zinc blende gallium arsenide, gold atom occupying a gallium lattice site (Au<sub>Ga</sub>), N↑ − N↓ equivalent to 1 μB at q = -1 and 0 μB at q = -2 by DD-r2SCAN => transition level ε(1-/2-) measured from the VBM 0.77 eV, transition level ε(1-/2-) measured down from the CBM 0.58 eV
antimonselite (antimony selenide), gold atom occupying an antimony lattice site (Au<sub>Sb</sub>), 4c site, 6-fold coordinated by selenium, average site–Se distance 2.95 Å by G0W0@r2SCAN + r2SCAN+rVV10 relaxation energies (remark: spin-orbit coupling matters here, and is left out; less sure for a partly filled d or f shell; a charge may not be stable; not converged with the cell's size; not checked against measurements) => transition level ε(0/1-) measured from the VBM 0.61 eV, transition level ε(1-/2-) measured from the VBM 0.65 eV
4H-silicon carbide in P6<sub>3</sub>mc, #186, sulfur-vacancy pair (S<sub>C</sub>–V<sub>C</sub>), at two h-type C lattice sites, spin moment 1 μB in the +1 charge state and 0 μB in the 0 charge state by r2SCAN (remark: this method missed its lab check) => transition level ε(1+/0) measured from the VBM 1.29 eV, transition level ε(1+/0) measured down from the CBM 1.32 eV
zinc-blende GaP in F-43m, Si on P's site, net spin 1 μB at charge 0 and 0 μB at charge -1 by HSE06 => transition level ε(0/1-) measured from the VBM 0.19 eV, transition level ε(0/1-) measured down from the CBM 2.06 eV; vs observed: GaP (F-43m): defect level above the valence band = 0.203 eV (for Si, acceptor, on P site)
rutile tin dioxide, chromium atom occupying a tin lattice site (Cr<sub>Sn</sub>), N↑ − N↓ equivalent to 2 μB at q = 0 and 3 μB at q = -1 by HSE06 => transition level ε(0/1-) measured from the VBM 1.65 eV, transition level ε(0/1-) measured down from the CBM 1.21 eV
rock salt magnesium oxide, niobium atom occupying a magnesium lattice site (Nb<sub>Mg</sub>), N↑ − N↓ equivalent to 0 μB at q = +3 and 1 μB at q = +2 by DD-r2SCAN => transition level ε(3+/2+) measured from the VBM 3.52 eV, transition level ε(3+/2+) measured down from the CBM 5.10 eV
wurtzite beryllium oxide in P6<sub>3</sub>mc, #186, beryllium divacancy (V<sub>Be</sub>–V<sub>Be</sub>), lowest formation energy configuration for each q by DD-r2SCAN (remark: the spin is unsure; not checked against measurements) => transition level ε(0/1-) measured from the VBM 2.62 eV, pressure coefficient of ε(0/-1) − E<sub>V</sub> 4 meV/GPa, linear pressure coefficient of E<sub>CBM</sub> − ε(0/-1) 47 meV/GPa
cubic diamond (carbon), substitutional titanium (Ti<sub>C</sub>), N↑ − N↓ equivalent to 1 μB at q = +1 and 0 μB at q = 0 by r2SCAN (remark: one charge would lose its carrier to a band; this method missed its lab check) => transition level ε(1+/0) measured from the VBM -0.26 eV, transition level ε(1+/0) measured down from the CBM 4.61 eV
Nb_Pd point defect in a free-standing Cairo-pentagonal PdSe<sub>2</sub> monolayer by HSE06 (remark: such values missed their lab check) => transition level ε(1+/0) measured from the VBM 0.46 eV, transition level ε(1+/0) measured down from the CBM 1.75 eV, (+1/0) transition level referenced to vacuum -5.51 eV
rutile GeO2 in P42/mnm, Ag on Ge's site, net spin 2 μB at charge -1 and 1 μB at charge -2 by r2SCAN (remark: this method missed its lab check) => transition level ε(1-/2-) measured from the VBM 2.43 eV, transition level ε(1-/2-) measured down from the CBM 0.07 eV
InGaZnO4 in P2/m, Hf on In's site next to W on In's site, with its cations ordered, on the In site with 6 O neighbours at a mean 2.19 Å and the In site with 6 O neighbours at a mean 2.19 Å, net spin 1 μB at charge +3 and 2 μB at charge +2, in a metastable form at charge +3 by HISS (remark: the pair isn't bound at some charges; this method missed its lab check) => transition level ε(3+/2+) measured from the VBM 2.70 eV, transition level ε(3+/2+) measured down from the CBM 1.34 eV
monoclinic HfO2 in P21/c, C on O's site next to Sc on Hf's site, in its lowest form at each charge by r2SCAN (remark: the spin is unsure; its two charges lie on unlike sites or axes; not checked against measurements) => transition level ε(2+/1+) measured from the VBM 2.19 eV, pressure coefficient of ε(+2/+1) − E<sub>V</sub> 19 meV/GPa, linear pressure coefficient of E<sub>CBM</sub> − ε(+2/+1) -14 meV/GPa